Simulation summary

According to optB88-vdW, the (001) surface of orthorhombic NiGe in Pnma (5.7 Å film) has an electron work function of 4.6 eV.

According to DFT-PBE, NiPdSi2 (100) in Pmn21 (8.5 Å film) has an electron work function of 4.7 eV.

According to DFT-PBEsol, a slab cut parallel to the (11-20) plane of AuPd (about 8 Å thick, with Zn for the outermost Au) has an electron work function of 4.7 eV.

At the DFT-PBEsol level, BaGa8Sc (010) in C2/m (9.2 Å film) shows an electron work function of 3.8 eV.

According to rev-vdW-DF2, a two-dimensional crystal of 2H-niobium(IV) sulfide in P63/mmc (2 layers) has an electron work function of 6.3 eV.

At the DFT-PBE level, CNVW (11-20) in R3m (6.0 Å film) shows an electron work function of 4.4 eV.

According to PBE+D3(BJ), a (010) film of Ba2GeSi (about 8 Å thick (on the ordered crystal's own axes), with Sb for the outermost Si) has an electron work function of 3.2 eV.

At the PW91 level, the (110) surface of Li2MgTl in Fm-3m (4.7 Å film) shows an electron work function of 3.3 eV.

According to PW91, B2 CoHf (110) in Pm-3m (8.9 Å film) has an electron work function of 3.6 eV.

At the DFT-r2SCAN level, oP10-iron tetraboride (001) (6.0 Å film) (remark: doubtful) shows an electron work function of 5.4 eV.

According to DFT-r2SCAN, the (100) surface of TiNbO4 in I-4m2 (3.9 Å film) has an electron work function of 3.9 eV.

At the optB88-vdW level, the (10-10) surface of ZrTaN2 in P-3m1 (7.8 Å film) shows an electron work function of 4.2 eV.

Experimentally, Ni (fcc, Fm-3m) has a work function of 5.15 eV. At the DFT (LDA) level, the (0001) surface of hcp Ni in P63/mmc (4.0 Å film) shows an electron work function of 5.5 eV.

At the DFT-PBEsol level, the Re_Mo defect in a sheet of moly disulfide (14.3% Re) shows an electron work function of 4.1 eV.

At the DFT-PBEsol level, cupric selenide (10-10) in P63/mmc (13.4 Å film) shows an electron work function of 5.6 eV.

In experiments on HfC (Fm-3m), the work function is 3.3 eV (approximate value). At the DFT-PBE level, rock salt hafnium(IV) carbide (110) in Fm-3m (9.7 Å film) shows an electron work function of 3.5 eV.

At the AM05 level, MoN2Ti (10-10) in P-3m1 (4.9 Å film) shows an electron work function of 4.0 eV.

At the DFT-PBEsol level, the (001) surface of FeSi-type RuSi in P213 (7.1 Å film) shows an electron work function of 4.8 eV.

According to DFT-PBE, the (110) surface of CoNiSi2 in Pmc21 (8.2 Å film) has an electron work function of 4.5 eV.

According to DFT-PBE, CoTa2 (101) in I4/mcm (5.8 Å film) has an electron work function of 4.2 eV.

At the DFT-PBE level, NbReSi (10-10) in P-62m (17.8 Å film) shows an electron work function of 4.4 eV.

At the DFT (LDA) level, a two-dimensional crystal of zirconium(IV) telluride in P-3m1 (1 layer) shows an electron work function of 5.1 eV.

According to DFT-PBE, BaLi2Si (100) in Pmmn (7.0 Å film) (remark: doubtful) has an electron work function of 3.1 eV.

At the DFT-PBEsol level, AuHf2 (001) in I4/mmm (11.6 Å film) shows an electron work function of 4.1 eV.